Q: What does DFT (r2SCAN) give for N12 P6 S1 Zn4 (space group #217)?
A: The nearest-neighbour P–N distance is 1.63 angstrom, the nearest-neighbour Zn–N distance is 2.02 angstrom and the nearest-neighbour Zn–S distance is 2.35 angstrom.

Task: estimate the r2SCAN+rVV10 result for Au1 Hf1 Rb1 Te3 (space group #11).
Answer: nearest-neighbour Au–Te distance 2.72 angstrom, nearest-neighbour Hf–Te distance 2.81 angstrom and nearest-neighbour Rb–Te distance 3.59 angstrom

Q: What does DFT (r2SCAN) give for Zr3CBi (space group Cmmm)?
A: The nearest-neighbour Zr–C distance is 2.31 angstrom and the nearest-neighbour Zr–Bi distance is 3.08 angstrom.

Task: estimate the DFT (r2SCAN) result for C2 Hf6 N3 O1 (space group #12).
Answer: nearest-neighbour Hf–N distance 2.18 angstrom, nearest-neighbour Hf–C distance 2.25 angstrom and nearest-neighbour Hf–O distance 2.35 angstrom

Q: What does DFT (r2SCAN) give for Ni2Pt (space group Pnma)?
A: The nearest-neighbour Ni–Pt distance is 2.54 angstrom and the smallest nickel–nickel separation d_min is 2.55 angstrom.

Task: estimate the DFT (r2SCAN) result for Ca1 Cu2 La1 Pd2 (space group #164).
Answer: nearest-neighbour Pd–Cu distance 2.50 angstrom, nearest-neighbour Ca–Cu distance 3.10 angstrom and nearest-neighbour La–Pd distance 3.14 angstrom

Q: What does r2SCAN+rVV10 give for Fr1 In1 Se1 (space group #63)?
A: The nearest-neighbour In–Se distance is 2.76 angstrom and the nearest-neighbour Fr–Se distance is 3.62 angstrom.

Task: estimate the r2SCAN+rVV10 result for Li3Ce3USe8 (space group R-3m).
Answer: nearest-neighbour U–Se distance 2.85 angstrom, nearest-neighbour Li–Se distance 2.87 angstrom and nearest-neighbour Ce–Se distance 2.96 angstrom

Task: estimate the r2SCAN+U result for Ba2 Br8 Ce1 Rb1 (space group #10).
Answer: nearest-neighbour Ce–Br distance 2.91 angstrom, nearest-neighbour Ba–Br distance 3.15 angstrom and nearest-neighbour Rb–Br distance 3.30 angstrom

Q: What does DFT (r2SCAN) give for La4 N2 O3 (space group #12)?
A: The nearest-neighbour La–N distance is 2.34 angstrom and the nearest-neighbour La–O distance is 2.48 angstrom.

Task: estimate the DFT (r2SCAN) result for B2 Fe3 Hf1 (space group #191).
Answer: nearest-neighbour Fe–B distance 2.12 angstrom and nearest-neighbour Hf–B distance 2.74 angstrom

Q: What does DFT (r2SCAN) give for PdCu6 (space group R-3m)?
A: The smallest copper–copper separation d_min is 2.40 angstrom and the nearest-neighbour Pd–Cu distance is 2.52 angstrom.

Task: estimate the DFT (r2SCAN) result for ErVO4 (space group I41/amd).
Answer: nearest-neighbour V–O distance 1.71 angstrom and nearest-neighbour Er–O distance 2.27 angstrom

Q: What does DFT (r2SCAN) give for V4Rh5Cu (space group P4/mmm)?
A: The nearest-neighbour V–Rh distance is 2.56 angstrom and the nearest-neighbour Rh–Cu distance is 2.64 angstrom.

Task: estimate the DFT (r2SCAN) result for Ta1 V2 (space group #194).
Answer: smallest vanadium–vanadium separation d_min 2.49 angstrom and nearest-neighbour Ta–V distance 2.89 angstrom

Q: What does r2SCAN+rVV10 give for C24H24Cl6Cu2N4O8 (space group #2)?
A: The nearest-neighbour Cu–O distance is 1.97 angstrom.

Q: What does DFT (r2SCAN) give for YNi2AsN (space group Cmcm)?
A: The nearest-neighbour Ni–N distance is 1.93 angstrom, the nearest-neighbour Ni–As distance is 2.31 angstrom and the nearest-neighbour Y–N distance is 2.44 angstrom.

Q: What does DFT (r2SCAN) give for C1 Co4 Mn2 Sn2 (space group #139)?
A: The nearest-neighbour Co–C distance is 1.92 angstrom, the nearest-neighbour Mn–C distance is 2.04 angstrom and the nearest-neighbour Co–Sn distance is 2.67 angstrom.

Task: estimate the DFT (r2SCAN) result for Lu1 N7 Ra1 Si4 (space group #186).
Answer: nearest-neighbour Si–N distance 1.71 angstrom, nearest-neighbour Lu–N distance 2.30 angstrom and nearest-neighbour Ra–N distance 3.00 angstrom

Q: What does DFT (r2SCAN) give for BaSrIn2 (space group Fm-3m)?
A: The nearest-neighbour Ba–In distance is 3.61 angstrom and the nearest-neighbour Sr–In distance is 3.61 angstrom.

Q: What does r2SCAN+rVV10 give for Ag2 As1 Cl8 Rb1 (space group #2)?
A: The nearest-neighbour As–Cl distance is 2.39 angstrom, the nearest-neighbour Ag–Cl distance is 2.42 angstrom and the nearest-neighbour Rb–Cl distance is 3.26 angstrom.

Task: estimate the DFT (r2SCAN) result for Al4 Ge2 Mo1 W2 (space group #5).
Answer: smallest aluminum–aluminum separation d_min 2.60 angstrom, nearest-neighbour Mo–Ge distance 2.60 angstrom, nearest-neighbour Al–Ge distance 2.62 angstrom and nearest-neighbour W–Ge distance 2.62 angstrom

Q: What does DFT (r2SCAN) give for La1 Na2 O4 Y1 (space group #10)?
A: The nearest-neighbour Y–O distance is 2.29 angstrom, the nearest-neighbour La–O distance is 2.41 angstrom and the nearest-neighbour Na–O distance is 2.53 angstrom.

Q: What does r2SCAN+rVV10 give for Cs2 Gd1 I6 Li1 (space group #225)?
A: The nearest-neighbour Li–I distance is 2.93 angstrom, the nearest-neighbour Gd–I distance is 3.02 angstrom and the nearest-neighbour Cs–I distance is 4.21 angstrom.